DFT results

Task: estimate the DFT-r2SCAN result for NiB (space group Cmcm).
Answer: lattice constant a 2.9183 Å, lattice constant b 7.3053 Å and lattice constant c 2.9629 Å
Experiment gives it a = 2.93 Å (oC8, on the paper's own axes).

Task: estimate the RPBE ΔSCF on r2SCAN+rVV10 geometries result for a surface Cu atom (bonded to H and 9 Cu, and to Si of the adsorbate; level with the adsorbate-free surface's top heavy atom; one of 3 alike) beside intact adsorbed Si3H8 on bare Cu(111) (coverage 1.14 per nm²) (remark: its lab check passed, but had no case like this; partly dissociated, with a bond stretched by over 18%).
Answer: core-level Cu 2p3/2 binding energy (from the Fermi level, calibrated to one measured line) 933.24 eV and core-level Cu 2p3/2 binding-energy shift (relative to the substrate's own line) 0.43 eV

Task: estimate the transition-state theory on HSE06-D3(BJ)//r2SCAN+rVV10 result for the reaction C3H9OSi* + H2O → C3H10OSi + OH* at a full inhibitor layer of (dimethylamino)trimethylsilane (bound by SiMe3(NMe2) + H* → SiC3H9* + C2H7N; 3.4 per nm²) on a-TiO2 with an OH site density of 4.1 sites/nm² (1.46 nm² cell, gas at 10 Pa) (remark: r2SCAN+rVV10 missed its lab check on layers' densities and losses; one patch of a glass that a learned potential made).
Answer: Arrhenius activation energy of the reaction from the adsorbed state (250 °C) 0.75 eV, log10 of the rate constant of the reaction from the adsorbed state in s⁻¹ (250 °C) 4.2, log10 of the reverse rate constant in s⁻¹ (250 °C) 12.6 and log10 of the reaction probability per collision (250 °C) -8.3

Task: estimate the r2SCAN with a full core hole result for an O atom (neighbours In at 1.99 Å (which has 5 O), In at 2.06 Å (6 O), In at 2.11 Å (6 O)) in In2O3 in the amorphous state (defect-free, quenched sample 3, 1 eV broadening, energy scale calibrated to ZnO's measured peak) (remark: such values missed their lab check; a learned potential made the glass).
Answer: onset of the O K-edge absorption (where the cross-section reaches 0.25 Mb) 531.60 eV, centroid of the O K-edge absorption (over 528 to 548 eV) 538.54 eV, peak energy of the O K-edge absorption (1st of 3 peaks) 533.2 eV, peak energy of the O K-edge absorption (2nd of 3 peaks) 538.0 eV and peak energy of the O K-edge absorption (3rd of 3 peaks) 545.7 eV

Q: What does RPBE//rev-vdW-DF2 give for SiHOC(CH3)(CHC(CH3)(O)) on Ru(0001) (remark: the same calculation in rev-vdW-DF2 missed its lab check)?
A: The formation energy (against CH4(g), H2O(g), SiH4(g) and H2(g)) is 5.15 eV.

Q: What does transition-state theory on rev-vdW-DF2//r2SCAN+rVV10 give for the reaction C6H6N* + H* → aniline at a full inhibitor layer of aniline (bound by aniline + OH* → C6H6N* + H2O; 4.3 per nm²) on a-InGaZnO4 with an OH site density of 6.9 sites/nm² (1.16 nm² cell) (remark: r2SCAN+rVV10 missed its lab check on layers' densities and losses; one patch of a glass that a learned potential made; the loss may only thin the layer; the slab has a lower form)?
A: The log10 of the net rate per site in s⁻¹, ignoring competing reactions (150 °C) is -2.7, the log10 of the net rate per site in s⁻¹, ignoring competing reactions (250 °C) is 0.4, the log10 of the net rate per site in s⁻¹, ignoring competing reactions (350 °C) is 2.5 and the log10 of the net rate per site in s⁻¹, ignoring competing reactions (450 °C) is 4.0.

Q: What does DFT-HSE06 give for oxygen vacancy near the a-Al2O3/a-InGa3Zn2O8 interface (6.7 Å into the amorphous InGa3Zn2O8 from interface 2, total charge +2, reaction: H in the O vacancy + H on a nearby anion → the vacancy + H2) (remark: one path at one site in one model; the reactants have a lower arrangement; not checked against measurements)?
A: The forward barrier is 1.26 eV and the reaction energy (final less initial state) is 1.07 eV.

Q: What does DFT-r2SCAN give for an indium-vacancy complex (v(Si)–In(Si)) in silicon (net spin 1 μB at charge 0 and 2 μB at charge -1) (remark: it has rearranged away from the named sites; the spin is unsure; such energies were too low in their lab check)?
A: The vertical emission energy if radiative (electron capture at charge 0) is 0.28 eV, the vertical photoionization energy (electron release from charge -1) is 0.32 eV, the vertical emission energy if radiative (hole capture at charge -1) is 0.45 eV and the vertical photoionization energy (hole release from charge 0) is 0.49 eV.

Q: What does RPBE + transition-state theory with a kT/h prefactor give for an O vacancy near the interface of amorphous SiO2 on amorphous InGaZnO4 (model 2) (1.3 Å into the amorphous InGaZnO4 from interface 2, total charge 0, reaction: the O vacancy + H2 → 2 H on its cations) (remark: one path at one site in one model; an end point may not be fully relaxed; more than one step, with one saddle converged; not checked against measurements)?
A: The log10 of the zero-point-corrected reverse rate per second (at 125 °C) is -1.6 and the log10 of the zero-point-corrected reverse rate per second (at 400 °C) is 4.5.

Task: estimate the LAK on r2SCAN geometries result for an O atom (bonded to 1 In, 1 Ga and 1 Zn; 2.83 Å from the defect) at interstitial H (charge -1; as H on metal; nearest metals Zn at 1.7 Å, In at 2.0 Å, In at 2.8 Å, In at 3.0 Å and Zn at 3.1 Å) in non-crystalline In–Ga–Zn oxide with [In]:[Ga]:[Zn] = 5:1:6 (remark: such values missed their lab check; a learned potential made the glass; usually not the lowest form at this charge).
Answer: quadrupole coupling C_Q of ¹⁷O -3.30 MHz

Task: estimate the ωB97M-V//ωB97X-D3(BJ) result for OH⁻ formation from gaseous WF4(OH) by electron-induced ion-pair dissociation, leaving WF4⁺ (remark: not checked against measurements).
Answer: thermochemical threshold energy at 0 K 11.26 eV

Q: What does TASK on r2SCAN geometries give for hexagonal GaN (P63mc) in which Mg substitutes for 1.39% of the Ga (dopant concentration 6.1×10²⁰ cm⁻³) (periodic array of neutral dopants, at the undoped r2SCAN lattice, no spin-orbit coupling) (remark: not checked against measurements)?
A: The number of free holes per dopant is 1.

Task: estimate the dielectric-dependent range-separated hybrid r2SCAN result for free-standing monolayer GaTe (remark: such values missed their lab check).
Answer: valence band maximum relative to the vacuum level -6.09 eV

Task: estimate the transition-state theory on r2SCAN+rVV10 result for the reaction O-H* + Ru(PhEt)(Et-chd) → O-Ru(Et-chd)(PhEt·H)* (Ru(PhEt)(Et-chd) = (1-ethyl-1,4-cyclohexadiene)(ethylbenzene)ruthenium) on hydroxylated m-ZrO2(-111) with 4.5 × 10¹⁴ bridging OH/cm² (1.33 nm² cell, gas at 10 Pa) (remark: this method missed its lab check on sticking probabilities; a higher saddle may lie on the way; a lower path may exist; the product can fall back, so it assumes a further step that takes 1 s; with estimated vibrations).
Answer: log10 of the net rate per site in s⁻¹, ignoring competing reactions (150 °C) -17.0, log10 of the net rate per site in s⁻¹, ignoring competing reactions (250 °C) -16.7, log10 of the net rate per site in s⁻¹, ignoring competing reactions (350 °C) -16.5 and log10 of the net rate per site in s⁻¹, ignoring competing reactions (450 °C) -16.3

Q: What does rev-vdW-DF2 give for OH adsorbed on Al/Ni-terminated NiAl(110) precovered with 10.7 O per nm² (0.94 nm² cell) (remark: the surface itself rearranges; an adsorbed state may be short-lived)?
A: The net Bader charge on the adsorbate is -0.88 e, the work function change on adsorption is -0.76 eV and the highest harmonic wavenumber of the adsorbate is 3625 cm-1.

Q: What does harmonic transition-state theory on RPBE//rev-vdW-DF2 give for the reaction SiClN(CH3)2* → N(CH3)2* + SiCl* on Si-terminated PtSi(011) (axes b < a < c)?
A: The log10 of the forward rate constant in s⁻¹ (200 °C) is 6.9, the log10 of the forward rate constant in s⁻¹ (300 °C) is 8.0, the log10 of the forward rate constant in s⁻¹ (400 °C) is 8.8 and the log10 of the backward rate constant in s⁻¹ (300 °C, per site at unit coverages) is 4.7.

Task: estimate the r2SCAN+rVV10 result for GaEt3 adsorbed on hydroxylated wurtzite ZnO(0001), with 5.6 bridging OH per nm² (coverage 0.92 per nm², reacted: split into GaC4H10 (on O) and C2H5 (on Zn), 1 Ga-C bond opened) (remark: not checked against measurements; the slab has an unscreened polarization field; other products may be lower).
Answer: reactive adsorption energy from the gas (negative if exothermic) -2.32 eV

Task: estimate the transition-state theory on optB88-vdW//r2SCAN+rVV10 result for MoCl5 adsorbed on amorphous SiO2 with 4.1 F per nm² (1.45 nm² cell, gas at 10 Pa) (remark: not checked against measurements; one patch of a glass that a learned potential made; the slab has a lower form).
Answer: log10 of the equilibrium fractional coverage by the intact molecule, ignoring reactions (250 °C) -6.1

Q: What does ωB97M-V/SMD//B3LYP-D4 with 12 explicit outer waters plus a DLPNO-CCSD(T) correction found without them give for the aqueous protolysis reaction [Ga(C3H4N2)(H2O)5]³⁺ ⇄ [Ga(C3H4N2)(OH)(H2O)4]²⁺ + H⁺ (ligand, in any protonation state: pyrazole) (remark: the same calculation in ωB97M-V/SMD missed its lab check; the method's mean absolute error on like measurements is 1.9 log units)?
A: The pKa at 25 °C is 1.8.

Q: What does PBE0-D3(BJ)//ωB97X-D3(BJ) give for the gas-phase dissociative ionization e⁻ + TiMeCl2 → TiMeCl⁺ + Cl + 2 e⁻ (remark: not checked against measurements)?
A: The thermochemical threshold energy at 0 K is 12.08 eV.

Task: estimate the r2SCAN with spin–orbit coupling result for the Y-Pd-Ga compound YPdGa2 (space group Cmcm) (r2SCAN structure, axes a < c < b).
Answer: mean Fermi velocity 6.23 ×10⁵ m/s

Task: estimate the scalar-relativistic PBE0 result for an isolated pair of neutral Nb and Hg atoms (lowest electronic state found, relative to the separate atoms) (remark: not checked against measurements).
Answer: interaction energy (1.4 Å apart) 49.70 eV, interaction energy (1.5 Å apart) 33.55 eV, interaction energy (1.6 Å apart) 22.71 eV, interaction energy (1.8 Å apart) 10.28 eV, interaction energy (2 Å apart) 4.382 eV and interaction energy (2.2 Å apart) 1.605 eV

Task: estimate the scalar-relativistic r2SCAN result for an isolated pair of neutral Ag and Ir atoms (lowest electronic state found, head-on collision, by centre-of-mass energy) (remark: not checked against measurements; lacks spin-orbit coupling, which matters here).
Answer: distance of closest approach (at 1 eV) 1.986 Å, distance of closest approach (at 3 eV) 1.893 Å, distance of closest approach (at 10 eV) 1.710 Å, distance of closest approach (at 30 eV) 1.483 Å and distance of closest approach (at 100 eV) 1.217 Å

Task: estimate the PBEsol on HSE06 geometries result for a vacancy–phosphorus defect pair (v(N)–P(Si)) in beta-silicon nitride (charge +1, spin 1/2, on the N site with 3 Si at a mean 1.74 Å, about C1 symmetry, nucleus: N with 3 Si at 1.72 to 1.74 Å, 4.48 Å from the atom with the most spin) (remark: this charge is never the stable one).
Answer: isotropic ¹⁴N hyperfine coupling a 12.3 MHz, axial ¹⁴N hyperfine coupling b (A∥ = a + 2b) 3.10 MHz, quadrupole coupling eQVzz/h of ¹⁴N -1.94 MHz and net spin on the atom (in its Voronoi cell) 0.063 electrons

Task: estimate the PBE0-D3(BJ)//ωB97X-D3(BJ) result for the gas-phase dissociative ionization e⁻ + GaBr3(C2H4) → GaBr2(C2H4)⁺ + Br + 2 e⁻ (remark: not checked against measurements).
Answer: thermochemical threshold energy at 0 K 10.43 eV

Task: estimate the DFT-r2SCAN result for B20 rhodium silicide (space group P213) (remark: not checked against measurements).
Answer: electron-phonon coupling constant λ 0.121, transport electron-phonon coupling constant λ_tr 0.121 and logarithmic average phonon energy ω_log 24.1 meV

Task: estimate the r2SCAN+rVV10 result for a shorted FeCAP made of (111)-oriented Pca21 Hf0.5Zr0.5O2 and Ru(0001) electrodes (6 cation planes thick, ordered alloy, at +1% biaxial strain, hcp Ru strained to fit the film, abrupt single-domain model, polarization counted from cubic fluorite) (remark: this method missed its lab check; includes any change in the interface's bonding).
Answer: change in the electron barrier on polarization switching (pointing away from the electrode minus toward it) -0.19 eV, change in the electron barrier on polarization switching (pointing away from the electrode minus toward it, scaled to a thick film) -0.17 eV and effective screening length -0.026 Å

Task: estimate the r2SCAN+rVV10//rev-vdW-DF2 result for MoO2F2* on Mo(321) (remark: the same calculation in rev-vdW-DF2 missed its lab check on binding energies; some starts fell apart, so it may be short-lived).
Answer: harmonic free energy of adsorption at 10 Pa (200 °C) -4.45 eV, harmonic free energy of adsorption at 10 Pa (300 °C) -4.16 eV and harmonic free energy of adsorption at 10 Pa (400 °C) -3.87 eV

Task: estimate the RPBE on r2SCAN geometries result for manganese diffusing by the vacancy mechanism in scandium trialuminide (space group Pm-3m) (on Al's site, paired with a vacancy of Al, rich limits set by the pure elements or spontaneous vacancies, ignoring other compounds) (remark: the same calculation in r2SCAN missed its lab check; diffusion in real samples may be far faster).
Answer: activation energy of diffusion with equilibrium vacancies (Al-rich) 2.53 eV and activation energy of diffusion with equilibrium vacancies (Sc-rich) 1.94 eV

Q: What does r2SCAN with spin–orbit coupling + Boltzmann transport with a constant mean free path give for SrAlSi (strontium aluminum silicide) (space group P-6m2) (r2SCAN structure) (remark: not checked against measurements)?
A: The transverse orbital magnetoresistance Δρ/ρ (averaged over three axes, with field times mean free path at 100 T nm) is 0.48 %, the transverse orbital magnetoresistance Δρ/ρ (averaged over three axes, with field times mean free path at 1000 T nm) is 24 %, the longitudinal orbital magnetoresistance Δρ/ρ (averaged over three axes, with field times mean free path at 100 T nm) is 0.24 % and the longitudinal orbital magnetoresistance Δρ/ρ (averaged over three axes, with field times mean free path at 1000 T nm) is 12 %.

Q: What does ωB97M-V//r2SCAN+rVV10 give for the reaction Al* + 3 F* + 3 SiBr4(g) → Al vacancy + AlBr3(g) + 3 SiFBr3(g) at a top Al atom (originally bonded to 5 F) on surface site with coordination number 5 on α-AlF3(01-12) (1.92 nm² cell) (remark: r2SCAN+rVV10 missed its lab check on which materials etch)?
A: The overall reaction energy per atom removed is 4.51 eV.

Q: What does r2SCAN+rVV10 give for GaS monolayer, free-standing, with one top-side S point vacancy and one Fe atom (remark: not checked against measurements; a trap on the path costs more to leave; from below, a trap on the path costs more to leave; leaving the opening costs more)?
A: The barrier to pass through the sheet from where it lands (from above) is 1.65 eV and the barrier to pass through the sheet from where it lands (from below) is 0.54 eV.